Simulation summary

TASK on r2SCAN+rVV10 geometries predicts that a (001)-oriented SrRuO3/P4mm-PbTiO3/SrRuO3 heterostructure with RuO2-terminated electrodes under short-circuit boundary conditions (ferroelectric thickness 13 cation layers, PbO terminal planes, cubic perovskite SrRuO3 contacts strained to match the film, ideally abrupt interfaces, one domain) (remark: the same calculation in r2SCAN+rVV10 missed its lab check; a band edge is near the Fermi level in r2SCAN+rVV10, so carriers may spill into the film; includes any change in the interface's bonding) has a Φn(P away from electrode) − Φn(P toward electrode) of 1.20 eV.
DFT (PBEsol) predicts that MnP-type NiSi (at the r2SCAN equilibrium geometry, lattice constants ordered b < a < c) has a ρ₀λ product along a (constant mean free path approximation) of 10.5 ×10⁻¹⁶ Ω m², a b-axis ρ₀λ figure of merit in the constant-mean-free-path approximation of 12.8 ×10⁻¹⁶ Ω m², a resistivity–mean free path product for transport along c, constant-λ approximation of 14.5 ×10⁻¹⁶ Ω m² and a resistivity-mean free path product ρλ in the constant-λ approximation (from the orientationally averaged conductivity) of 12.4 ×10⁻¹⁶ Ω m².